Computed values

DFT (r2SCAN) gives Ni substituting for Cu at the (211) twin boundary in θ-CuAl2 (substituting for Cu 0.7 Å from the boundary plane, one solute atom per 0.74 nm²) (remark: not checked against measurements) an energy of the segregated solute minus that of the solute on a substitutional site in bulk CuAl2 of 0.18 eV. RPBE gives Si on the Al site at the metastable θ-CuAl2(001) (Al-terminated)‖WC-type TaN(0001) (N-terminated) coincidence interface (one impurity atom per 1.08 nm², near-coincidence match of 3:15 surface cells, in-plane rotation 15°, misfit accommodated by straining TaN 0.1% and -3.7%) (remark: not checked against measurements; an idealized interface, with no sites tried inside the TaN; the clean interface may be only metastable; a lower structure may exist) an E_seg at the most stable segregation site, relative to a substitutional site in bulk CuAl2 (negative if bound) of -0.31 eV.